## alpha-quartz SiO2 [P3221], interstitial nitrogen (N(i)), charge 0, spin 1/2, about C1 symmetry, nucleus: O with 1 N at 1.31 Å, part of the defect and with the most spin
PBEsol on HSE06 geometries results
isotropic ¹⁷O hyperfine coupling a: -18.9 MHz
axial ¹⁷O hyperfine coupling b (A∥ = a + 2b): -89.6 MHz
quadrupole coupling eQVzz/h of ¹⁷O: 14.2 MHz
net spin on the atom (in its Voronoi cell): 0.532 electrons

## pyrrole adsorbed on bare W(110), molecular adsorption, coverage 0.88 nm⁻²
r2SCAN+rVV10 results
deformation energy of the surface: 0.32 eV
deformation energy of the adsorbate: 3.11 eV
interaction energy of the deformed adsorbate and surface: -6.17 eV
nonlocal dispersion term of the adsorption energy: -0.59 eV

## gas-phase reaction e + MgCl(NH2) → Mg(NH2) + Cl⁺ + 2e
ωB97M-V//ωB97X-D3(BJ) results
remark: not checked against measurements
thermochemical threshold energy at 0 K: 17.93 eV

## bare buckled-dimer Si(100)-p(2×2) surface, band of the rock of CH3 bonded to N (the 2nd highest in wavenumber of 3 such; one mode per cell) at the reacting site after the step SiMe3(NMe2) → SiMe3* + NMe2*, A_cell = 1.2 nm²
PBEsol results
remark: not checked against measurements; the product may have lower forms
infrared intensity (per cell, field normal to the surface): 2.3 km/mol